Crystal, System, Theory, Remark, C_Q (e²qQ/h) of ⁷¹Ga [MHz]
amorphous InGaZnO4 of low density (5.24 g/cm³), "Ga atom (bonded to 4 O at 1.78 to 1.92 Å), defect-free, quenched sample 4", HSE06 on r2SCAN geometries, such values missed their lab check; a learned potential made the glass, -27.8